First-principles data

Calculations on rhombohedral YInTe₂ [R3̄m] with DFT (PBE) yield a theoretical density of 5.55 g/cc, a formation energy ΔE_cp relative to the most competing phases of -7 meV/atom and a cohesive energy per atom of 3.83 eV per atom.
Calculations on LaMnAl [Amm2] with r2SCAN meta-GGA yield a theoretical density of 5.05 g/cc, a formation energy ΔE_cp relative to the most competing phases of 86 meV/atom, a cohesive energy per atom of 3.81 eV per atom and a density of states at the Fermi level of 0.46 per eV per atom.
Calculations on Ba2V5O9 [P4/mmm] with DFT (PBE) yield a theoretical density of 6.08 g/cc, a formation energy ΔE_cp relative to the most competing phases of 32 meV/atom, a cohesive energy per atom of 6.12 eV per atom and a density of states at the Fermi level of 0.31 per eV per atom.
With r2SCAN meta-GGA, we obtain for monoclinic Rb₂Mn₃S₄ [Cm] a theoretical density of 3.53 g/cc, a formation energy ΔE_cp relative to the most competing phases of 32 meV/atom and a cohesive energy per atom of 3.84 eV per atom. Experiment gives Rb2Mn3S4 (orthorhombic, Cs2Mn3S4 type, Ibam) a density of 3.37 g/cm³ (single crystal, pycnometry).